Within transition-state theory on rev-vdW-DF2//r²SCAN+rVV10, the reaction RuH(PhEt)* + H2 → RuH2(PhEt·H)* on Si(100)-(2×1), with one H on each dimer atom, carrying the product of Ru(PhEt)(Et-chd) → Ru(PhEt)* + Et-chd (A = 1.18 nm², P = 10 Pa) (remark: not checked against measurements; a lower path may exist; the precursor's own reaction is doubtful; with estimated vibrations) is found to have a log10(k/s⁻¹) from the adsorbed state at 250 °C of 0.5.

The reaction C10H23Si* + H2 → C10H24Si + H* at a full inhibitor layer of (dimethylamino)dimethyl(octyl)silane (bound by SiMe2(nOct)(NMe2) + H* → SiC10H23* + C2H7N; 2.7 per nm²) on OH-terminated amorphous Al₂O₃ (7.2 OH nm⁻²) (A = 1.11 nm², P = 10 Pa) was studied in transition-state theory on optB88-vdW//r²SCAN+rVV10 (remark: r2SCAN+rVV10 missed its lab check on layers' densities and losses; a lower path may exist; crowded by its periodic images; includes a surface proton's move; one patch of a glass that a learned potential made; other bonds change too; the slab has a lower form; with estimated vibrations), where its log10(k/s⁻¹) from the adsorbed state at 250 °C equals -11.8.

The reaction Ru(chd)(CO)3 → C9H7O3Ru* + H* (by C-H scission; Ru(chd)(CO)3 = tricarbonyl(1,3-cyclohexadiene)ruthenium) on amorphous WO3 with 4.1 OH per nm² (a model of tungsten's native oxide) (1.46 nm² cell, gas at 10 Pa) was studied in transition-state theory on rev-vdW-DF2//r²SCAN+rVV10 (remark: this method missed its lab check on sticking probabilities; a higher saddle may lie on the way; an unconfirmed saddle; an upper limit; one patch of a glass that a learned potential made; with estimated vibrations), where its log10(k/s⁻¹) from the adsorbed state at 250 °C equals -7.2.

The reaction N-H* + MoCp2H2 → N-MoH2(C5H5)* + CpH (MoCp2H2 = bis(cyclopentadienyl)dihydridomolybdenum) at a full inhibitor layer of acetic acid (bound by AcOH + NH2* → C2H3O2* + NH3; 4.3 per nm²) on amorphous Si3N4 with 4.3 NH2 and 4.3 NH per nm² (1.16 nm² cell, gas at 10 Pa) was studied in transition-state theory on rev-vdW-DF2//r²SCAN+rVV10 (remark: not checked against measurements; from a constrained structure, not a true saddle; its edge-sharing tetrahedra may be unusually reactive; one patch of a glass that a learned potential made; the slab has a lower form; with estimated vibrations), where its log10(k/s⁻¹) from the adsorbed state at 250 °C equals -19.3.

Within transition-state theory on HSE06-D3(BJ)//r²SCAN+rVV10, the reaction O-H* + Mo(cht)(CO)3 → O-Mo(CO)3(cht·H)* (Mo(cht)(CO)3 = tricarbonyl(cycloheptatriene)molybdenum) on wz-CoO(0001) with 5.7 bridging OH nm⁻², as a model of the native oxide on cobalt (A = 1.40 nm², P = 10 Pa) (remark: r2SCAN+rVV10 missed its lab check on sticking probabilities; includes a rearrangement of the surface; the adsorbed molecule has a nearly broken bond; with estimated vibrations) is found to have a log10(k/s⁻¹) from the adsorbed state at 250 °C of -3.2.

The reaction Ru(chd)(CO)3 → Ru(CO)3* + chd* (Ru(chd)(CO)3 = tricarbonyl(1,3-cyclohexadiene)ruthenium) at a full inhibitor layer of acetylacetone (enol) (bound by Hacac → C5H7O2* + ½ H2; 2.7 per nm²), less one molecule per cell, on bare Cu(111) (1.48 nm² cell, gas at 10 Pa) was studied in transition-state theory on optB88-vdW//r²SCAN+rVV10 (remark: not checked against measurements; a higher saddle may lie on the way; the inhibitors move aside, over an unknown barrier; with estimated vibrations), where its log10(k/s⁻¹) from the adsorbed state at 250 °C equals 9.2.

Within transition-state theory on rev-vdW-DF2//r²SCAN+rVV10, the reaction C8H11O2Si* + H2O → C8H12O3Si + H* at a full inhibitor layer of trimethoxy(phenyl)silane (bound by SiPh(OMe)3 + H* → SiC8H11O2* + CH4O; 2.5 per nm²) on amorphous HfO2 with 6.7 OH per nm² (1.19 nm² cell, gas at 10 Pa) (remark: r2SCAN+rVV10 missed its lab check on layers' densities and losses; a higher saddle may lie on the way; one patch of a glass that a learned potential made; with estimated vibrations) is found to have a log10(k/s⁻¹) from the adsorbed state at 250 °C of 1.8.

Within transition-state theory on rev-vdW-DF2//r²SCAN+rVV10, the reaction [C4H12NSi]* + MoCp2H2 → H* + [C4H12NSi]MoH(C5H5)2* (MoCp2H2 = bis(cyclopentadienyl)dihydridomolybdenum) at a full inhibitor layer of bis(dimethylamino)dimethylsilane (bound by SiMe2(NMe2)2 → SiC4H12N* + C2H6N*; 1.3 per nm²) on bare W(110) surface (A = 1.48 nm², P = 10 Pa) (remark: not checked against measurements; from a constrained structure, not a true saddle; with estimated vibrations) is found to have a log10(k/s⁻¹) from the adsorbed state at 250 °C of -12.6.

The reaction [C2H3O2]* + Ru(EtCp)(NC4H4) → EtCp* + [C2H3O2]Ru(NC4H4)* (Ru(EtCp)(NC4H4) = (ethylcyclopentadienyl)(pyrrolyl)ruthenium) at a full inhibitor layer of acetic acid (bound by AcOH → C2H3O2* + ½ H2; 5.6 per nm²) on bare TiN(100) (1.78 nm² cell, gas at 10 Pa) was studied in transition-state theory on optB88-vdW//r²SCAN+rVV10 (remark: not checked against measurements; from a constrained structure, not a true saddle; its electronic state is in doubt; with estimated vibrations), where its log10(k/s⁻¹) from the adsorbed state at 250 °C equals -36.0.

Within transition-state theory on rev-vdW-DF2//r²SCAN+rVV10, the reaction [C2H3O2]* + Ru(acac)3 → acac* + [C2H3O2]Ru(acac)2 (Ru(acac)3 = tris(acetylacetonato)ruthenium) at a full inhibitor layer of acetic acid (bound by AcOH + OH* → C2H3O2* + H2O; 3.4 per nm²), less one molecule per cell, on OH-terminated amorphous SiO₂ (4.1 OH nm⁻²) (A = 1.45 nm², P = 10 Pa) (remark: not checked against measurements; crowded by its periodic images; one patch of a glass that a learned potential made; the slab has a lower form; with estimated vibrations) is found to have a log10(k/s⁻¹) from the adsorbed state at 250 °C of -10.6.

Within transition-state theory on r²SCAN+rVV10, the reaction Hf(NMe2)4 → Hf(NMe2)3* + NMe2* (Hf(NMe2)4 = tetrakis(dimethylamido)hafnium) on (0001)-oriented Ru with a (2×2) superstructure of hcp-bound O (one O per four surface Ru atoms) (A = 1.01 nm², P = 10 Pa) (remark: this method missed its lab check on sticking probabilities; an approximate top, which may be no true saddle; crowded by its periodic images; the saddle may be that of another motion) is found to have a log10(k/s⁻¹) from the adsorbed state at 250 °C of 10.5.

The reaction Ru(tmm)(CO)3 → Ru(tmm)(CO)2* + CO* (Ru(tmm)(CO)3 = tricarbonyl(trimethylenemethane)ruthenium) at a full inhibitor layer of butanethiol (bound by BuSH → C4H9S* + H*; 4.4 per nm²) on pristine NiSi(010) in the Pnma setting, where b is the smallest lattice parameter (A = 1.13 nm², P = 10 Pa) was studied in transition-state theory on rev-vdW-DF2//r²SCAN+rVV10 (remark: not checked against measurements; the slab has a lower form; with estimated vibrations), where its log10(k/s⁻¹) from the adsorbed state at 250 °C equals -9.3.